Crystal  Space group  Functional  Calculated band gap [eV]
hexagonal TaZn3  P63/mmc  HSE06  0.00